crystal; symmetry; case; functional; harmonic mean of the directional hole effective masses [m_0]; ΔE vs. the undeformed cell [meV per atom]; average in-plane normal stress (+ tensile, − compressive) [GPa]
WMoS3Se; P3m1; +2% biaxial strain in the (0001) plane, other dimensions held; PBE+D3(BJ); 0.669; 12.01; 5.151